Calculated properties

* clean monoclinic ZrO2(001) surface, surface Zr atom (bonded to 5 O, and to O of the adsorbate; 1.2 Å below the adsorbate-free surface's top heavy atom; one of 2 alike) beside reacted MoO2Cl2 (split into ClMoO2 (on O and Zr) and Cl (on Zr)), coverage = 0.93/nm2: PBEsol ΔSCF on r2SCAN+rVV10 geometries (remark: its lab check passed, but had no case like this; the surface is metastable, as it has a lower form; its calibration, in a metal, may not carry over; other products may be lower; less sure for a transition metal in a compound) core-level Zr 3d5/2 binding energy (from the vacuum level of the adsorbate-free surface, calibrated to one measured line) 186.93 eV